Calculated properties

Calculations on KH3Cu2S2O10 (C2/m) with HSE06 hybrid DFT yield a maximum spin magnetic moment on a single atom of 0.779 μB.

Calculations on IrIn2BiO8 (Cmmm) with r2SCAN meta-GGA yield a maximum spin magnetic moment on a single atom of 1.141 μB.

With HSE06 hybrid DFT, we obtain for Cs2Li2RhO4 (Immm) (+3% biaxial strain in the (001) plane, other dimensions held) a maximum spin magnetic moment on a single atom of 0.617 μB.

With r²SCANh, we obtain for BaCaMnO4 (I4mm) (+1% uniaxial strain along [001]) a maximum spin magnetic moment on a single atom of 2.644 μB.

Calculations on FeAg3F7 (Cmmm) (+3.6% shear strain between [100] and [001]) with HSE06 hybrid DFT yield a maximum spin magnetic moment on a single atom of 4.353 μB.

With DSH, we obtain for TlAgMnSnBr6 (R3) a maximum spin magnetic moment on a single atom of 4.676 μB and a median ħω of optical transitions of 7.833 eV.

With r2SCAN meta-GGA, we obtain for ZrRuFeAl (F-43m) a maximum spin magnetic moment on a single atom of 1.240 μB.

Calculations on Li2CrBr4 (C2/m) (-0.8% biaxial strain in the (010) plane) with vdW-DF-C09 yield a maximum spin magnetic moment on a single atom of 3.692 μB.